DFT results

## Cu4RhSc (F-43m), neutral Sc antisite on the Rh site (Sc_Rh), relative to the pure elements, supercell of 24 atoms
hybrid DFT (HSE06) results
remark: doubtful: it includes the strain energy of another functional's geometry
formation enthalpy: 0.70 eV

## PdPt14Mn (P4/mmm), neutral vacant Pt site (Va_Pt) (site 4 of 5), relative to the pure elements, supercell of 32 atoms
DFT (r2SCAN) results
formation enthalpy: 1.14 eV

## In2CdGeO6 (R3), neutral vacant In site (Va_In) (site 1 of 2), relative to the pure elements, supercell of 40 atoms
PET-OMat-S (machine-learned potential) results
formation enthalpy: 7.64 eV

## Rb2KNbO4 (I-42m), neutral O interstitial, 32-atom cell, from the pure elements
hybrid DFT (HSE06) results
remark: doubtful: it includes the strain energy of another functional's geometry
formation enthalpy: 0.36 eV

## Ni2ScP2 (P-3m1), neutral vacant Ni site (Va_Ni), relative to the pure elements, supercell of 30 atoms
hybrid DFT (HSE06) results
remark: doubtful: it includes the strain energy of another functional's geometry
formation enthalpy: 1.80 eV

## In3Ga3AsSb5 (Cm), neutral In-on-Ga antisite (next to 4 Sb), 36-atom cell, from the pure elements
DFT (r2SCAN) results
formation enthalpy: -0.10 eV

## Hf3Ru2Ir (P4/mmm), neutral Ru-on-Ir antisite, 24-atom cell, from the pure elements
DFT (r2SCAN) results
formation enthalpy: 0.16 eV

## IrFe3 (R-3m), neutral vacant Fe site (Va_Fe), 32-atom supercell, Fe-rich conditions
DFT (r2SCAN) results
formation enthalpy: 2.13 eV

## Pd4Ge (Cmmm), neutral H interstitial, 30-atom cell, Ge-rich
PET-OMat-S (machine-learned potential) results
formation enthalpy: -0.16 eV

## InTi3S6 (P-3m1), neutral vacant S site (Va_S) (site 2 of 3), relative to the pure elements, supercell of 30 atoms
vdW-DF-C09 results
remark: doubtful: it includes the strain energy of another functional's geometry
formation enthalpy: 2.98 eV

## Sn5Rh4 (Fmmm), neutral Sn antisite on the Rh site (Sn_Rh) (site 3 of 3), 36-atom supercell, Rh-rich conditions
BEEF-vdW results
remark: doubtful: it includes the strain energy of another functional's geometry
formation enthalpy: 3.07 eV

## Hg2CdMgSe4 (P3m1), neutral Li in an interstitial position (Li_i), relative to the pure elements, supercell of 32 atoms
MACE-MPA-0 (machine-learned potential) results
formation enthalpy: -0.89 eV